First-principles data

Compound & Space group & Case & Functional & Result & experimental value \\
\hline
orthorhombic potassium niobate & - & -1.6% (010) biaxial strain & r2SCAN+D3(BJ)-ATM & lowest Γ-point phonon frequency excluding acoustic modes (imaginary reported as negative) 158.4 1/cm; ⟨ε$_{∞}$⟩ 4.966; direction-averaged n(0) 2.228 & unstrained KNbO3 (Amm2): electronic permittivity = 4.69, refractive index = 2.21 (single crystal) \\
Ag$_{3}$ScSr$_{2}$ & P4/mmm & - & HSEsol & lowest Γ-point phonon frequency excluding acoustic modes (imaginary reported as negative) 49.58 1/cm & - \\
Al$_{3}$InSb$_{2}$P$_{2}$ & P3m1 & +0.5% uniaxial deformation along [1$\bar{1}$00] & PET-MAD-S 1.6 (machine-learned potential) & lowest Γ-point phonon frequency excluding acoustic modes (imaginary reported as negative) 42.80 1/cm & - \\
SrRa$_{3}$Se$_{4}$ & Cmmm & using the Ra$_{3}$SrS$_{4}$ cell parameters & r²SCAN & lowest Γ-point phonon frequency excluding acoustic modes (imaginary reported as negative) 40.52 1/cm; ⟨ε$_{∞}$⟩ 4.889; direction-averaged n(0) 2.211 & - \\